C replacing Si near the SiO2/4H-SiC interfaces on both polar faces (model 3), SiC side of interface 2 between C-face 4H-SiC(000-1) and SiO2, depth 1.6 Å, site with bonds to 4 C by TASK (remark: one site in one model; shallow levels aren't counted; includes a wider rearrangement of the stack) => stable charge with the Fermi level at the VBM of 4H-SiC 0.00 e, stable charge with the Fermi level at the CBM of 4H-SiC -2 e